Simulation summary

Crystal; System; Functional; Remark; Initial-state part of the W 4f7/2 shift (relative to W bonded to 6 F in gaseous WF6, after adding the adsorbate-free surface's work function) [eV]
pristine NiAl(110); W atom (bonded to 5 Cl, and to Ni of the surface) of intact adsorbed WCl5, adsorbed at a surface density of 1.08 × 10¹⁴ per cm²; r2SCAN ΔSCF on r2SCAN+rVV10 geometries; "not checked against measurements; about the mean of a spin-split line; less sure for a transition metal in a compound"; -4.52